DFT results

[r2SCAN meta-GGA] Sc4Ir7Ge6(100) surface (Im-3m, No. 229), Sc4Ir2 termination above Ge: E_vac − EF = 4.16 eV
[r2SCAN meta-GGA] IrSb (P63/mmc), (10-11) surface, ending in Sb over Ir: E_vac − EF = 4.69 eV